Calculated properties

When an O atom (bonded to 2 Si at 1.60 to 1.63 Å with an angle of 143°; 2.6 Å from the defect's centre; 1.3 Å into the Si0.5Ge0.5 from the interface) at interstitial H (charge +1; 1.8 Å into the Si0.5Ge0.5 from the interface) in a stack of SiO2/Si0.5Ge0.5(001) stack with the Si0.5Ge0.5 coherently strained to silicon is calculated with HSE06 ΔSCF (remark: atoms' shifts narrowly missed their lab check; one small model of the interface; the alloy is an ordered stand-in; includes a wider rearrangement of the stack), the EB(O 1s, with defect) − EB(O 1s, same atom without defect) is 0.84 eV.

We ran r2SCAN on an H atom (neighbours Zn at 1.72 Å (which has 3 O), Zn at 1.73 Å (3 O); nearest O at 2.54 and 2.77 Å) at an O vacancy holding one H (charge 0; as H on metal; the missing O was bonded to 1 In, 1 Ga and 2 Zn; nearest metals Ga at 1.8 Å, Zn at 1.9 Å, Zn at 2.2 Å, In at 2.4 Å and Zn at 3.4 Å) in amorphous InGaZnO4 quenched at 270 K/ps (remark: a learned potential made the glass; it may ionize in a larger cell; this form is never the stable one in HSE06) and found that its atomic s spin population ρs in the PAW sphere is 0.027 electrons.

We ran HSE06 on r2SCAN geometries on a Zn atom (bonded to 4 O; to 3 O without the defect; 2.82 Å from the defect) at interstitial H (charge -1; as a hydroxyl; nearest metals Zn at 2.2 Å, Zn at 2.3 Å, Zn at 2.4 Å, Zn at 2.5 Å and Zn at 2.8 Å) in amorphous Ga-Zn oxide (Ga:Zn = 1:1) (remark: such values missed their lab check; a learned potential made the glass; metals trap two of the electrons; includes a lasting rearrangement of the glass) and found that its ⁶⁷Zn quadrupole coupling constant (C_Q) is -18.6 MHz.

We ran G0W0@ωB97X-D3(BJ)//ωB97X-D3(BJ) on gaseous Si(NHtBu)2 (name: bis(tert-butylamido)silicon) (remark: not checked against measurements) and found that its electron binding energy of occupied level 19, numbered downward from the highest with degenerate levels taken together is 22.3 eV, its electron binding energy of occupied level 20, numbered downward from the highest with degenerate levels taken together is 23.9 eV, its electron binding energy of occupied level 21, numbered downward from the highest with degenerate levels taken together is 24.4 eV, its electron binding energy of occupied level 22, numbered downward from the highest with degenerate levels taken together is 27.2 eV and its electron binding energy of occupied level 23, numbered downward from the highest with degenerate levels taken together is 27.6 eV.

When the reaction La-O-H* + Sn(NMe2)4 → La-O-Sn(NMe2)3* + HNMe2 (next cycle's ligand exchange; following O-H* + LaCp3 → O-La(C5H5)2* + CpH and then O-La(C5H5)2* + H2O → O-La(C5H5)(OH)* + CpH and then O-La(C5H5)(OH)* + H2O → O-La(OH)2* + CpH; the grafted La is bonded to two O and two OH of the surface) on α-cristobalite SiO2(101) with 4.9 single silanols per nm² (1.63 nm² cell) is calculated with rev-vdW-DF2//r2SCAN+rVV10 (remark: r2SCAN+rVV10 missed its lab check on barriers; the reference surface relaxed to a lower form; the starting fragment isn't quite the equation's), the reaction barrier with respect to the adsorbed initial state is 0.13 eV, the barrier height measured from the separated reactants is -1.62 eV, the reverse energy barrier from the product state before desorption is 0.38 eV and the overall Ea (max. rise from any state to a later state, incl. desorption) is 0.78 eV.

When a surface Hf atom (bonded to 6 O, and to O of the adsorbate; 3.0 Å below the adsorbate-free surface's top heavy atom) beside the adsorbed product of the step O-H* + Ti(OiPr)4 → O-Ti(OiPr)3* + iPrOH on a-HfO2 (6.7 OH/nm²) (at a coverage of 0.84/nm²) is calculated with r2SCAN on r2SCAN+rVV10 geometries (remark: one small patch, and a learned potential made the glass; the product may have lower forms), the ground-state QTAIM charge of Hf is 2.69 e and the Bader charge on Hf in the core-hole state, including the charge of the hole is 2.82 e.

When a Hf atom (bonded to 7 O at 2.02 to 2.50 Å and 1 Cl at 2.52 Å; bonded to the added Cl; 0.7 Å into the orthorhombic Hf0.5Zr0.5O2 from the interface) at an O vacancy with added Cl (charge +1; 0.6 Å into the orthorhombic Hf0.5Zr0.5O2 from the interface) in a stack of orthorhombic Hf0.5Zr0.5O2(100) on amorphous SiO2 is calculated with PBEsol ΔSCF on HSE06 geometries (remark: atoms' shifts narrowly missed their lab check; one small model of the interface; the alloy is an ordered stand-in; the frozen core made Hf's shifts 21% too large in test molecules), the Hf 4f CLS referenced to the mean line inside the orthorhombic Hf0.5Zr0.5O2 without the defect is 0.80 eV, the ground-state part of the Hf 4f core-level binding-energy shift vs. the average line in pristine orthorhombic Hf0.5Zr0.5O2 is 0.75 eV and the final-state binding-energy shift ΔE_final of Hf 4f w.r.t. the interior average of defect-free o-phase Hf0.5Zr0.5O2 is 0.05 eV.

When Si on Al's site next to a vacancy of Al in wurtzite AlN (P63mc) (charge -1, spin 1/2, about C1 symmetry, nucleus: N with 4 Al at 1.88 to 1.90 Å, 2.9 Å from the atom with the most spin) is calculated with r2SCAN on HSE06 geometries, the ¹⁴N quadrupole coupling constant e²qQ/h is -0.06 MHz and the site spin magnetisation (Voronoi-cell integration) is 0.033 electrons.

We ran r2SCAN with semicore states on an O atom (bonded to 1 In, 1 Ga and 1 Zn at 1.85 to 2.21 Å) in In-Ga-Zn oxide (amorphous, 3:1:1 metal atomic ratio) (pristine structure from quench run 7) (remark: such values missed their lab check; a learned potential made the glass) and found that its ¹⁷O quadrupole coupling constant (C_Q) is 5.62 MHz.

When the etch step (*Si)2(*SiI)SiI + HF(g) → (*Si)2SiIF + *SiHI (HF breaking the Si-Si dimer bond) on Si(100)-(2×1), with one I on each dimer atom (1.18 nm² cell) is calculated with RPBE//r2SCAN+rVV10 (remark: r2SCAN+rVV10 missed its lab check on barriers; a higher saddle may lie on the way; a lower path may exist; includes the strain of a crowded layer), the activation energy Ea with respect to the adsorbed reactant state is 2.69 eV, the energy of the transition state with respect to the infinitely separated reactants is 2.64 eV and the ΔE‡_rev is 1.72 eV.

We ran transition-state theory on r2SCAN+rVV10 on the reaction Si-O + H2S → Si-SH + H-O of one molecule with one Si-O bond in borophosphosilicate glass (BPSG) with 3 B and 2 P atoms per 14 Si atoms (Si28B6P4O75 cell) (attack at the Si of one SiO4 unit, 1.61 Å bond taken as typical, leaving O shared by 2 Si with a bridging angle of 150°) (remark: not checked against measurements; the glass is a bond-switching model; may be several orders of magnitude too high; no tunnelling or back reaction) and found that its log₁₀ of the elementary-step rate constant in s⁻¹ once the molecule has reached the bond, at 25 °C is -31.5 and its lg r at 25 °C (reaction frequency r per bond in s⁻¹, gas uptake equilibrated at 1 bar) is -33.8.

We ran rev-vdW-DF2//r2SCAN+rVV10 on the etch step *Ga + *NH2 + HF(g) + H2O(g) → *Ga-F + H2O(g) + NH3(g) (HF turning NH2 into NH3, with H2O as the proton's relay) on GaN(10-10) with coadsorbed NH2 (one on each surface Ga) and H (one on each surface N) (0.99 nm² supercell) (remark: not checked against measurements; a better way to the gas may need less) and found that its E_des (both gaseous products together) is 0.43 eV.